Calculated properties

* SrEuHf2O6 in Cmmm: r2SCAN shifted to the HSE06 gap refractive index n<sub>a</sub> at 589 nm 2.09, index of refraction along b at a wavelength of 589 nm 2.09, n (E ∥ c, λ = 589 nm) 2.10
* ordered In<sub>0.5</sub>Ga<sub>0.5</sub>F<sub>2</sub> in #15: r2SCAN shifted to the HSE06 gap refractive index at 589 nm normal to the bc plane 1.80, index of refraction along b at a wavelength of 589 nm 1.93, n (E ∥ c, λ = 589 nm) 2.07
* Li2Tl3Br5 in Immm: r2SCAN shifted to the HSE06 gap+SOC refractive index n<sub>a</sub> at 589 nm 2.31, index of refraction along b at a wavelength of 589 nm 2.34, n (E ∥ c, λ = 589 nm) 2.26
* LaCoF<sub>7</sub> in #14: r2SCAN+U shifted to the HSE06 gap index of refraction along b at a wavelength of 589 nm 1.70, refractive index at 589 nm at 14° to the c axis 1.71, refractive index n at 15° from [100] (λ = 589 nm) 1.74
* C<sub>4</sub>H<sub>7</sub>N<sub>3</sub>O<sub>5</sub>S in #9: r2SCAN+rVV10 shifted to the HSE06 gap refractive index at 589 nm at 34° to the c axis 1.49, index of refraction along b at a wavelength of 589 nm 1.76, refractive index n at 54° from [100] (λ = 589 nm) 1.90
* K<sub>2</sub>BaSnTe<sub>4</sub> in #121: r2SCAN+rVV10 shifted to the HSE06 gap ordinary refractive index at 589 nm 2.98, n (E ∥ c, λ = 589 nm) 3.01
* YCuO<sub>3</sub> in #62: r2SCAN shifted to the HSE06 gap refractive index n<sub>a</sub> at 589 nm 3.41, index of refraction along b at a wavelength of 589 nm 3.70, n (E ∥ c, λ = 589 nm) 3.81
* KIrS2 in R-3m: r2SCAN shifted to the HSE06 gap ordinary refractive index at 589 nm 3.20, n (E ∥ c, λ = 589 nm) 2.51
* BiSc(BO<sub>3</sub>)<sub>2</sub> in #148: r2SCAN shifted to the HSE06 gap ordinary refractive index at 589 nm 2.05, n (E ∥ c, λ = 589 nm) 1.98
* KVO<sub>2</sub>(SO<sub>4</sub>) in #19: r2SCAN shifted to the HSE06 gap refractive index n<sub>a</sub> at 589 nm 1.91, index of refraction along b at a wavelength of 589 nm 1.92, n (E ∥ c, λ = 589 nm) 1.82
* Ag<sub>5</sub>Au<sub>3</sub>S<sub>4</sub> in #1: r2SCAN shifted to the HSE06 gap refractive index n at 42° from [100] (λ = 589 nm) 3.39, refractive index at 589 nm at 18° to the c axis 3.55, 589 nm refractive index along an indicatrix axis inclined at 42° to b 3.90
* PdH<sub>2</sub>S<sub>4</sub>O<sub>14</sub> in #14: r2SCAN+rVV10 shifted to the HSE06 gap refractive index at 589 nm at 9° to the c axis 1.67, index of refraction along b at a wavelength of 589 nm 1.69, refractive index nearly perpendicular to (100) at a wavelength of 589 nm 1.70
* LiCd<sub>2</sub>MoF<sub>8</sub> in #65: r2SCAN+U shifted to the HSE06 gap refractive index n<sub>a</sub> at 589 nm 1.56, index of refraction along b at a wavelength of 589 nm 1.57, n (E ∥ c, λ = 589 nm) 1.60
* NaSr<sub>2</sub>SbBr<sub>8</sub> in #10: r2SCAN+rVV10 shifted to the HSE06 gap refractive index n at 34° from [100] (λ = 589 nm) 2.04, refractive index at 589 nm at 35° to the c axis 2.05, index of refraction along b at a wavelength of 589 nm 2.07
* Tl<sub>2</sub>ZrW<sub>3</sub>O<sub>12</sub> in #5: r2SCAN shifted to the HSE06 gap index of refraction along b at a wavelength of 589 nm 2.14, refractive index n at 61° from [100] (λ = 589 nm) 2.18, refractive index at 589 nm at 26° to the c axis 2.24
* Rb<sub>3</sub>SmTb<sub>2</sub>S<sub>6</sub> in #12: r2SCAN+rVV10 shifted to the HSE06 gap refractive index along c* at a wavelength of 589 nm 2.18, refractive index n<sub>a</sub> at 589 nm 2.30, index of refraction along b at a wavelength of 589 nm 2.30
* CsSn<sub>2</sub>VBr<sub>8</sub> in #2: r2SCAN+U+rVV10 shifted to the HSE06 gap RI (λ = 589 nm, close to the ac-plane normal) 2.14, refractive index at 589 nm at 24° to the c axis 2.26, refractive index n at 22° from [100] (λ = 589 nm) 2.50
* BiCrO<sub>3</sub> in #15: r2SCAN+U shifted to the HSE06 gap index of refraction along b at a wavelength of 589 nm 2.53, refractive index n at 30° from [100] (λ = 589 nm) 2.58, refractive index at 589 nm at 48° to the c axis 2.58
* CsZnPS4 in P21/m: r2SCAN+rVV10 shifted to the HSE06 gap index of refraction along b at a wavelength of 589 nm 2.05, refractive index along c* at a wavelength of 589 nm 2.06, refractive index n<sub>a</sub> at 589 nm 2.22
* CuAsSe<sub>2</sub> in #33: r2SCAN shifted to the HSE06 gap refractive index n<sub>a</sub> at 589 nm 3.98, index of refraction along b at a wavelength of 589 nm 3.33, n (E ∥ c, λ = 589 nm) 3.83
* KCaNiCl6 in C2: r2SCAN+U+rVV10 shifted to the HSE06 gap refractive index n at 15° from [100] (λ = 589 nm) 1.58, index of refraction along b at a wavelength of 589 nm 1.59, refractive index at 589 nm at 12° to the c axis 1.76
* Li4PuO5 in I4/m: r2SCAN shifted to the HSE06 gap ordinary refractive index at 589 nm 2.15, n (E ∥ c, λ = 589 nm) 1.99
* Ca<sub>3</sub>NbAs<sub>3</sub>O in #62: r2SCAN shifted to the HSE06 gap refractive index n<sub>a</sub> at 589 nm 2.99, index of refraction along b at a wavelength of 589 nm 4.36, n (E ∥ c, λ = 589 nm) 4.31
* Al<sub>3</sub>BC<sub>3</sub> in #185: r2SCAN shifted to the HSE06 gap ordinary refractive index at 589 nm 2.35, n (E ∥ c, λ = 589 nm) 2.91
* ordered CdTe<sub>0.2</sub>S<sub>0.8</sub> in #160: r2SCAN+rVV10 shifted to the HSE06 gap ordinary refractive index at 589 nm 2.61, n (E ∥ c, λ = 589 nm) 2.68
* ZnAl2Te2Se2 in C2: r2SCAN+rVV10 shifted to the HSE06 gap index of refraction along b at a wavelength of 589 nm 2.74, refractive index n at 8° from [100] (λ = 589 nm) 2.75, RI at 589 nm (close to the ab-plane normal) 2.78
* UO<sub>2</sub>(NO<sub>3</sub>)<sub>2</sub>·6H<sub>2</sub>O in #36: r2SCAN+rVV10 shifted to the HSE06 gap refractive index n<sub>a</sub> at 589 nm 1.62, index of refraction along b at a wavelength of 589 nm 1.68, n (E ∥ c, λ = 589 nm) 1.59; vs measured: refractive index = 1.49 (at 589 nm), refractive index = 1.4967 (orthorhombic, at 589 nm, 298 K)
* BaTiO<sub>3</sub> in #20: r2SCAN shifted to the HSE06 gap refractive index n<sub>a</sub> at 589 nm 2.22, index of refraction along b at a wavelength of 589 nm 2.26, n (E ∥ c, λ = 589 nm) 2.30; vs measured: BaTiO3 (perovskite, ferroelectric, P4mm): refractive index = 2.412 (in the basal plane); BaTiO3 (tetragonal, P4mm): refractive index = 2.365 (at 633 nm, along c)
* RbLuMgSe<sub>3</sub> in #63: r2SCAN+rVV10 shifted to the HSE06 gap refractive index n<sub>a</sub> at 589 nm 2.37, index of refraction along b at a wavelength of 589 nm 2.24, n (E ∥ c, λ = 589 nm) 2.34
* Na2Rh2ZrO6 in C2/m: r2SCAN shifted to the HSE06 gap refractive index along c* at a wavelength of 589 nm 1.99, index of refraction along b at a wavelength of 589 nm 2.30, refractive index n<sub>a</sub> at 589 nm 2.32
* SrPdS<sub>2</sub> in #63: r2SCAN shifted to the HSE06 gap refractive index n<sub>a</sub> at 589 nm 3.36, index of refraction along b at a wavelength of 589 nm 2.41, n (E ∥ c, λ = 589 nm) 3.29
* Lu<sub>2</sub>FeTiO<sub>6</sub> in #2: r2SCAN+U shifted to the HSE06 gap refractive index at 589 nm at 34° to the c axis 2.23, 589 nm refractive index along an indicatrix axis inclined at 32° to b 2.26, refractive index nearly perpendicular to (100) at a wavelength of 589 nm 2.32